Computed values

Calculations on cubic TiS2 in Fd-3m with r²SCANh yield a calculated widest gap near the Fermi level of 0.282 eV and a calculated gap between filled and empty levels of 0.282 eV. Measurements on TiS2 (P-3m1) find a band gap of 0.2 eV (approximate, degenerate semiconductor).
With hybrid DFT (HSE06), we obtain for Ag_Mg in Mg2Sc2Au3Zn in P-4m2 (on 1 of 8 sublattice sites) (remark: doubtful: it includes the strain energy of another functional's geometry) a substitution energy of 0.70 eV.
Calculations on a Hf3ZrC2N2(11-20) slab in R3m (6.5 Å thick film) with hybrid DFT (HSE06) yield a calculated band gap of 0.00 eV.
With DFT (PBEsol), we obtain for neutral Hf_i in La2HfO5 in C2/c (48 atoms per supercell) (remark: doubtful: two programs disagree under PBEsol) a largest spin moment on one atom of 0.327 μB.
With DFT (PBEsol), we obtain for the (110) surface of BaCaZnIn in F-43m (5.5 Å film) a work function of 2.57 eV.
Calculations on S_Br in HfCl2Br2 in P2/c (on 1 of 12 sublattice sites) with DFT (r2SCAN) (remark: doubtful: it includes the strain energy of another functional's geometry) yield a substitution energy of 2.36 eV.
Calculations on the (11-20) surface of MgSc2O in R3m (6.4 Å film) with DFT (LDA) (remark: doubtful: it includes the strain energy of another functional's geometry) yield a surface energy of 1.30 J/m².
With hybrid DFT (HSE06), we obtain for Ta2V4FeIr in Pm a volume of 14.0 Å³ per atom.
With DFT (LDA), we obtain for Al_Si in Hf2TiSiO8 in I-4m2 (on 1 of 4 sublattice sites) (remark: doubtful: it includes the strain energy of another functional's geometry) a substitution energy of 2.75 eV.
Calculations on neutral Ca_Ta in Ca2LaTaN4 in Pmn2_1 (32 atoms per supercell) with hybrid DFT (HSE06) yield a calculated widest gap near the Fermi level of 2.043 eV, a calculated gap between filled and empty levels of 0.481 eV, a net spin moment of the cell of 3 μB and a largest spin moment on one atom of 0.702 μB.
With DFT (PBEsol), we obtain for the (110) surface of WPtNi in I4mm (3.8 Å film) a calculated band gap of 0.00 eV.
With hybrid DFT (HSE06), we obtain for neutral N_i in MoIr6Rh in P-6m2 (vs. pure elements, 24 atoms/cell) (remark: doubtful: it includes the strain energy of another functional's geometry) a formation energy of 2.24 eV.
Calculations on Pb substituting for As (3-fold site) in As3Se2 in R-3m (1 in 21) with r²SCAN+rVV10 yield a substitution energy of -0.47 eV.
Calculations on Nb2CN in Imm2 with DFT (r2SCAN) yield a formation energy of -0.85 eV per atom.
With DFT (r2SCAN), we obtain for Ni8BC3 in P422 a volume of 8.5 Å³ per atom.
Calculations on the (001) surface of Pd6CuGa5 in P2/m (18.4 Å film) with DFT (r2SCAN) yield a calculated band gap of 0.00 eV.
Calculations on neutral V_Ag in MgYAgCu in F-43m (32 atoms per supercell) with HSE03 yield a density of states within about 0.4 eV of the Fermi level of 0.612 states/eV per atom.
With DFT (r2SCAN), we obtain for the (100) surface of AgZnVO4 in I-4 (10.1 Å film) an ionization potential of 7.14 eV.
Calculations on the (100) surface of ZrNbSb in Pnma (14.7 Å film) with DFT (LDA) yield a density of states within about 0.2 eV of the Fermi level of 0.720 states/eV per atom.
Calculations on a slab model of the (010) surface of PtNi2 (≈11 Å thick, Ni → Fe substitution at the outermost Ni sites) with DFT (PBEsol) yield a mean distance to the nearest neighbour of 2.520 Å, a height between the outermost atoms of 9.057 Å and a distance from a replaced site to the nearest atom of the rest of the film of 2.492 Å.
Calculations on a slab model of the (0001) surface of NiCu2Al2 (slab thickness of about 10 Å, indexed in the ordered cell, Al atoms nearest the surface replaced with Mn) with DFT (r2SCAN) yield a net magnetic moment of 1.77 μB per atom.
Calculations on a neutral Hf-on-Ga antisite in HfVGaN in P-3m1 (32-atom cell) with DFT (r2SCAN) yield a density of states within about 0.4 eV of the Fermi level of 0.509 states/eV per atom.
With optB88-vdW, we obtain for a Pd3S2(0001) slab in R32 (10.3 Å thick film) a calculated band gap of 0.00 eV.
With r²SCAN+D3(BJ)-ATM+SOC, we obtain for MgCuSb in Pnma a density of states within about 0.4 eV of the Fermi level of 0.111 states/eV per atom.